{"formula": "ordered Ga0.25Al0.75P", "sg": "P-43m", "case": "substitutional copper on the gallium site, alloy with ordered site occupancies", "xc": "HSE06 hybrid DFT", "remark": "this method missed its lab check on levels", "free-to-bound emission linewidth at 300 K (hole capture in charge state -2) [eV]": 0.25}
{"formula": "CCTBA/clean Pt(111)", "case": "coverage 0.94 per nm², reacted: split into Co2C12H9O6 (on Pt) and H (on Pt), 2 Co-C and 1 C-H bonds opened", "xc": "r2SCAN+rVV10", "remark": "this method missed its lab check; other products may be lower", "E_ads for reactive adsorption from the gas phase (negative if exothermic) [eV]": -6.11}
{"formula": "the gas-phase protolysis SiCl(CH3)3 + HI → SiClI(CH3)2 + CH4", "xc": "PW6B95-D3(BJ)//ωB97X-D3(BJ)", "remark": "the same calculation in ωB97M-V missed its lab check on activation energies", "activation enthalpy at 298 K relative to the separated reactants on the singlet surface [kJ mol⁻¹]": 137.4}
{"formula": "Ga-Zn-O in the amorphous phase (Ga:Zn at. ratio 1:5)", "case": "Zn atom (bonded to 4 O; 2.54 Å from the defect) at interstitial H (charge +1; as a hydroxyl; nearest metals Zn at 2.4 Å, Zn at 2.5 Å, Zn at 2.5 Å, Zn at 2.6 Å and Zn at 2.6 Å)", "xc": "LAK on r2SCAN geometries", "remark": "such values missed their lab check; a learned potential made the glass", "nuclear quadrupole coupling constant C_Q of ⁶⁷Zn [MHz]": 22.7}
{"formula": "hafnium diffusion along the Σ5 (310)[001] symmetric tilt grain boundary in fcc copper", "xc": "DFT (PBEsol)", "remark": "the same calculation in r2SCAN missed its lab check; may depend on the cell's width", "activation enthalpy of diffusion in the [001] direction, including any defect formation enthalpy [eV]": 2.00, "activation enthalpy of diffusion in the [1-30] direction, including any defect formation enthalpy [eV]": 2.24, "activation energy in the easiest direction minus the bulk value [eV]": 0.25, "Ea,gb(min) − Ea,bulk + ΔE_seg [eV]": -1.27}
{"formula": "amorphous oxide with a metal composition of In:Ga:Zn = 3:1:1", "case": "O atom (neighbours Ga at 1.85 Å (which has 4 O), In at 2.08 Å (6 O), In at 2.14 Å (5 O), In at 2.59 Å (5 O)), no defects, quench #8, broadening = 1 eV, energy calibrated to expt. ZnO peak", "xc": "r2SCAN with a full core hole", "remark": "not checked against measurements; a learned potential made the glass", "O K-edge σ_abs at peak 1 of 2 [Mb]": 1.18, "σ_abs at O K-edge peak 2 of 2 [Mb]": 0.89}
{"formula": "aqueous-phase reaction of F⁻ with the zirconium silicate model cluster SiF3–OZr(OH)3 that breaks the Si–O bond", "case": "associative attack at 1 molar etchant, with 3 more water molecules included explicitly", "xc": "ωB97M-V/SMD//B3LYP-D4", "remark": "this method missed its lab check; the metal has fewer neighbors than in many solids, so may react far more easily than its film; the metal may hold too few waters; forms with a further bridge, which can be much lower, were left out", "gas-phase electronic contribution to the activation free energy at 25 °C [kJ mol⁻¹]": -5.0, "implicit-solvent correction to the activation free energy at 25 °C [kJ mol⁻¹]": 47.6, "zero-point energy contribution to the Gibbs free energy of activation at 25 °C [kJ mol⁻¹]": -3.0, "thermal enthalpy contribution to the Gibbs free energy of activation at 25 °C [kJ mol⁻¹]": 0.7, "entropic barrier −TΔS‡ at 25 °C [kJ mol⁻¹]": -1.6}
{"formula": "Zr_i in amorphous Si3N4", "case": "charge state +2, ground-state site in each structural model, averaged over models", "xc": "r2SCAN meta-GGA", "remark": "a learned potential made the glass; the guest binds to a flaw of the glass in some cells", "QB(Zr) [e]": 2.30, "spin moment of the whole cell (N↑ − N↓) [μB]": 0.0}
{"formula": "(101) face of α-cristobalite (SiO2) bearing 4.9 single silanols (≡Si–OH) per square nanometre", "case": "reaction O-SiI3* + NH3 → O-SiI2(NH2)* + HI (co-reactant's ligand exchange; following O-H* + SiI4 → O-SiI3* + HI; the grafted Si is bonded to one O of the surface), in-plane supercell area of 1.63 nm²", "xc": "HSE06-D3(BJ)//r2SCAN+rVV10 with a ωB97M-V cluster correction", "remark": "not checked against measurements", "energy of adsorption of the unreacted species (exothermic taken as negative) [eV]": -0.69, "final-state energy with the by-product desorbed, referenced to the isolated reactants [eV]": -0.05, "net energy change for adsorption plus surface reaction, starting from separated reactants and excluding product desorption [eV]": -0.47, "energy required to desorb the gaseous product [eV]": 0.42}
{"formula": "TiN(001)/monoclinic ZrO2(010)/TiN(001) capacitor", "case": "Al on N's site (2.4 Å into the monoclinic ZrO2(010) from the electrode's outer plane; nearest its centre are Al at 0.0 Å, O at 1.8 Å and O at 1.9 Å) in a stack", "xc": "PBEsol on r2SCAN geometries", "remark": "atoms' shifts narrowly missed their lab check; one small model of the interface; the stack has a lower, rebuilt form; includes a wider rearrangement of the stack; atoms move off their sites; the stack's own moments are left out", "defect-induced initial-state Zr 3d binding-energy shift for one atom 2.9 Å from the defect center (higher-valued of 2 site types at that distance) [eV]": -0.31, "initial-state Zr 3d core-level shift (CLS) in binding energy due to the defect for a single atom at 3.2 Å from its centre (lower in value of 2 inequivalent sites there) [eV]": 0.21, "defect-induced initial-state Zr 3d binding-energy shift for one atom 3.2 Å from the defect center (higher-valued of 2 site types at that distance) [eV]": 0.27, "initial-state Ti 2p binding energy shift due to the defect, for a single atom 3.2 Å from the defect centre [eV]": -0.32, "initial-state Ti 2p binding energy shift due to the defect, for a single atom 3.3 Å from the defect centre [eV]": -0.40, "initial-state ΔBE(Ti 2p) due to the defect (avg. of 2 atoms, 3.4 Å from defect center) [eV]": -0.32}
{"formula": "Ti_i in amorphous TiB2", "case": "optimized from starting points in the largest free-volume pockets, avg. over sites", "xc": "PBEsol on r2SCAN geometries", "remark": "the same calculation in r2SCAN missed its lab check; a learned potential made the glass; the glass settled further at some sites; single hops understate the barrier to diffusion", "min Em (single hop) [eV]": 2.92, "E_sol(TS) of the lowest-barrier hop, ref. bulk Ti [eV]": 1.14}
{"formula": "tungsten mononitride (WN)", "sg": "Pm-3m", "case": "bismuth diffusing interstitially", "xc": "RPBE on r2SCAN geometries", "remark": "not checked against measurements; a lower path may be missing", "Em (3D) [eV]": 4.14, "solution energy at the highest saddle point, relative to bulk Bi [eV]": 11.14, "migration barrier for purely interstitial diffusion, without occupying a host lattice site [eV]": 4.25}
{"formula": "niobium nitride (NbN)", "sg": "P-6m2", "case": "titanium at an interstitial site", "xc": "RPBE on r2SCAN geometries", "remark": "not checked against measurements", "Ti defect formation energy (reference: elemental bulk Ti) [eV]": 8.99}
{"formula": "HfF4(-111)", "case": "reaction Hf* + 4 F* + Hacac(g) → Hf vacancy + HfF3(acac)(g) + HF(g) at a top Hf atom (originally bonded to 6 F), 1.78 nm² cell", "xc": "RPBE//r2SCAN+rVV10", "remark": "r2SCAN+rVV10 missed its lab check on which materials etch", "overall ΔE per removed atom [eV]": 1.21}
{"formula": "molybdenum phosphide (MoP)", "sg": "P-6m2", "case": "boron diffusing interstitially", "xc": "PBEsol on rescaled r2SCAN geometries", "remark": "not checked against measurements", "migration energy for three-dimensional diffusion excluding zero-point energy [eV]": 1.92, "ZPE-corrected 3D migration barrier (ZPE from r2SCAN) [eV]": 1.94}
{"formula": "amorphous oxide with a metal composition of In:Ga:Zn = 1:1:2", "case": "36 Zn atoms, defect-free quenched configuration #8", "xc": "r2SCAN meta-GGA", "remark": "not checked against measurements; a learned potential made the glass", "initial-state contribution to the zinc 1s binding-energy shift, averaged over the 29 atoms bonded to 4 O and referenced to the average of all zinc atoms [eV]": 0.01, "initial-state contribution to the zinc 1s binding-energy shift, averaged over the 7 atoms bonded to 5 O and referenced to the average of all zinc atoms [eV]": -0.04}
{"formula": "the reaction CH3CN* → CH2CN* + H* on Ni/Si-terminated NiSi(010) (axes b < a < c)", "xc": "optB88-vdW//rev-vdW-DF2", "remark": "the same calculation in rev-vdW-DF2 missed its lab check", "forward barrier Ea,fwd, referenced to the adsorbed reactant [eV]": 1.18, "ETS relative to the gas-phase reactant [eV]": -0.55}
{"formula": "the aqueous cleavage of the Si-O bond of Si(CH3)(OH)2-OH (a cluster model of a low-k organosilicate) by acid hydrolysis with H3O⁺", "case": "3 further explicit waters, etchant at 1 mol/L, associative path", "xc": "ωB97M-V/C-PCM//B3LYP-D4", "remark": "this method missed its lab check; probably too high, as the hydronium must stay beside the bond", "free energy of the pre-reaction complex with respect to the isolated reactants at 25 °C [kJ mol⁻¹]": 18.7, "free energy ΔG of the reaction intermediate referenced to infinitely separated reactants (adduct, 25 °C) [kJ mol⁻¹]": 74.5, "ΔG of the product complex vs. separated reactants (25 °C) [kJ mol⁻¹]": 24.6}
{"formula": "the reaction HCOOH* → CHOH* + O* on Ru(10-15) precovered with 0.6 cymene per nm²", "case": "1.69 nm² cell, cymene: p-cymene", "xc": "optB88-vdW//rev-vdW-DF2", "remark": "the same calculation in rev-vdW-DF2 missed its lab check on clean surfaces' barriers; the barrier may be far too high, as the path may not begin at the reactant's lowest pose; the search may have missed a lower arrangement of the layer", "reverse barrier referenced to the products adsorbed separately [eV]": 1.49}
{"formula": "an extra Li atom in amorphous HfO2", "case": "charge +1, mean over cells", "xc": "r2SCAN meta-GGA", "remark": "not checked against measurements; a learned potential made the glass; a lower path may be missing", "energy barrier to migrate 10 Å from the most stable site [eV]": 1.97}
{"formula": "short-circuited RuO2(101)/P4mm-PbZr0.5Ti0.5O3(001)/RuO2(101) heterostructure with O-terminated RuO2 at both interfaces", "case": "11 cation planes thick, ending in (Zr,Ti)O2, ordered alloy, rutile RuO2 strained to fit the film, abrupt single-domain model", "xc": "r2SCAN+rVV10", "remark": "not checked against measurements", "lower principal value of the electrode's lattice-mismatch strain when fitted to the film (positive if stretched) [%]": -5.5, "higher principal misfit strain in the electrode fitted to the film (+ tensile, − compressive) [%]": 3.5}
{"formula": "(0001) surface of β-Si3N4 covered with NH2 (6.0 nm⁻²) and NH (6.0 nm⁻²)", "case": "reaction N-H* + SiMe2Cl2 → N-SiMe2Cl* + HCl (first ligand exchange), in-plane supercell area of 1.50 nm²", "xc": "HSE06-D3(BJ)//r2SCAN+rVV10 with a CCSD(T) cluster correction", "remark": "r2SCAN+rVV10 missed its lab check on barriers", "activation energy from the adsorbed state [eV]": 0.70, "energy of the activated complex with the isolated reactants taken as zero [eV]": 0.20}
{"formula": "cluster of 6 Zn atoms on the bare GaAs(110) surface", "case": "lowest-energy structure found, unreacted with the surface", "xc": "r2SCAN+rVV10", "remark": "this method missed its lab check; the flat form isn't level", "Eb/n relative to isolated adatoms (positive = attractive) [eV]": 0.09, "binding energy of one atom to the rest of the adsorbed cluster, relative to an isolated adatom (positive if bound) [eV]": 0.32, "energy per metal atom referenced to the bulk phase of the metal [eV]": 0.57, "per-atom atomization energy of the supported cluster, to free atoms and the bare surface [eV]": 1.11, "fragmentation energy into adsorbed clusters of 4 and 2 atoms [eV]": 0.57, "fragmentation energy into adsorbed clusters of 3 and 3 atoms [eV]": 0.25}
{"formula": "otherwise H-covered Si(110)", "case": "band of the bend of GeH bonded to Si (one mode per cell) at the reacting site after the step GeH3* → GeH* + H2(g) (at two bonded surface atoms (Si-GeH3 and Si-H)), 1.3 nm² cell", "xc": "r2SCAN+rVV10", "remark": "not checked against measurements; the product may have lower forms", "absolute IR intensity A per cell (E-field perpendicular to the surface) [km/mol]": 1.3}
{"formula": "LaCl3 surface with (10-10) orientation", "case": "reaction La* + 3 Cl* + HNMe2(g) → La vacancy + LaCl2(NMe2)(g) + HCl(g) at a top La atom (originally bonded to 8 Cl), surface area of 1.96 nm² per cell", "xc": "HSE06-D3(BJ)//r2SCAN+rVV10", "remark": "r2SCAN+rVV10 missed its lab check on which materials etch", "overall ΔE per removed atom [eV]": 6.35}
{"formula": "Mg_Ni in NiAl(100) (Al-terminated, site depth 4.3 Å)", "xc": "r2SCAN+rVV10 on rescaled rev-vdW-DF2 geometries", "remark": "the same calculation in rev-vdW-DF2 missed its lab check on pure metals; the clean slab may be magnetic", "reaction energy for substituting Mg for Ni, consuming solid Mg and forming ferromagnetic solid Ni [eV]": 2.27}
{"formula": "reaction Sc(Me-amd)Cp2* → Sc(cyclo[CCHCHCHCH])(Me-amd)(Cp)* + H* on Al/Sc-terminated Al3Sc(111) precovered with 10.3 Sc per nm²", "case": "2.03 nm² cell, Me-amd: N,N'-dimethylacetamidinate", "xc": "r2SCAN+rVV10//rev-vdW-DF2", "remark": "the same calculation in rev-vdW-DF2 missed its lab check on clean surfaces' barriers; the barrier may be far too high, as the path may not begin at the reactant's lowest pose; the surface itself rearranges; the program warned about an electronic state; the barrier may be far too high, as the top wasn't joined to the reactant; no saddle, as the path falls straight to the products", "barrier along the proposed path, relative to the gas-phase reactant [eV]": -4.03}
{"formula": "outward diffusion of O at the Al-terminated γ-TiAl(110) surface", "case": "indices of the four-atom cell, the most weakly bound atom of an adsorbed layer of 10.2 O atoms/nm² (7 per cell), with the others left on the surface, from its most stable site up to 2.15 Å deep to that on the surface", "xc": "RPBE on rescaled rev-vdW-DF2 geometries", "remark": "not checked against measurements; metastable, as a structure with another adatom moved lies lower; a lower minimum on the inner side makes the barrier from there higher; the saddle leads to a state with another adatom moved", "Ea (overall, without ZPE) [eV]": 0.58}
{"formula": "a bilayer of PtSSe (Se-Pt-S from the bottom) on PtSe2 in AbC BaC stacking", "case": "sites lettered from the bottom, anions in capitals, strained to a common lattice", "xc": "HSE06 on r2SCAN+rVV10 geometries", "remark": "not checked against measurements", "calculated band gap Eg [eV]": 1.45}
{"formula": "second transition state in the aqueous cleavage of the Si-O bond of Si(CH3)2(OH)-OSi(OH)3 (a cluster model of a low-k organosilicate) by HO2⁻ (keeping its O-O bond)", "case": "3 further explicit waters, etchant at 1 mol/L, associative path; at this point: Si-O breaks", "xc": "B3LYP-D4/C-PCM", "d(Si–O) for the bond to the leaving group [Å]": 2.406, "magnitude of the imaginary wavenumber [cm^-1]": 101}
{"formula": "reaction SiH3CH3* → CH3* + SiH3* on Ru/Si-terminated CsCl-type RuSi(110) precovered with 7.2 Cl per nm²", "case": "in-plane cell area 0.97 nm²", "xc": "optB88-vdW//rev-vdW-DF2", "remark": "not checked against measurements; the layer rearranges into a higher form than its reference, and a lower one may exist; the surface itself rearranges", "reaction energy with each species adsorbed separately [eV]": 0.42}
{"formula": "Hf_Mo–H_ad complex in free-standing monolayer 2H-MoSe2", "xc": "dielectric-dependent range-separated hybrid r2SCAN", "remark": "the same atoms are lower as another defect; such values missed their lab check", "acceptor level (0/−) above Ev [eV]": 0.98, "acceptor level (0/−) below Ec [eV]": 1.46, "vacuum-aligned ε(0/-1) [eV]": -5.01}